- CrRu (space group Pm-3m, No. 221): r2SCAN energy of formation 0.2 eV/atom
- Ba2MnRuO6 (space group R-3m, No. 166): r2SCAN energy of formation -2.3 eV/atom